Computed values

Sc₃Al₈Ge in Pmmm, without spin polarization; r²SCAN; V/N: 17.1 Å3/atom
HfPd₂Ag₃ in P4/mmm; PBEsol; mass per unit volume: 11.91 g/cm^3; formation energy with respect to competing phases: 63 meV atom⁻¹; N(E_F): 0.29 per eV per atom